compound, space group, functional, result
Pd7Se2, P21/c, r2SCAN meta-GGA, calculated bandgap energy 0.00 eV
Ag2CdSiTe4, I-42m, HSE06 hybrid DFT, net magnetization 0.00 Bohr magnetons per atom